Computed values

[r2SCAN+U and HSE06] Ca2MnZrO6 (P2_1/c): ε∞ = 4.97, vibrational part of the static dielectric constant = 19.7, index of refraction = 2.23, n_max − n_min = 0.019, sub-gap reflectivity R = 0.145, αel = 15.8 Å³ per formula unit
[r²SCAN] Hg3O2Cl2 (P21/c): ε∞ = 5.65, vibrational part of the static dielectric constant = 9.37, index of refraction = 2.38, n_max − n_min = 0.087, sub-gap reflectivity R = 0.166, αel = 20.1 Å³ per formula unit
[r²SCAN] RhVO4 (I4_1md) (remark: has imaginary modes): ε∞ = 15.6, index of refraction = 3.95, n_max − n_min = 0.241, sub-gap reflectivity R = 0.355, αel = 12.0 Å³ per formula unit, ωLO,max = 811 cm-1
[HSE] Sc2Ge2O7 (Fd-3m): ε∞ = 4.08, index of refraction = 2.02, n_max − n_min = 0.000, sub-gap reflectivity R = 0.114, αel = 13.4 Å³ per formula unit [lab value: Sc2Ge2O7 (C2/m): refractive index = 1.847]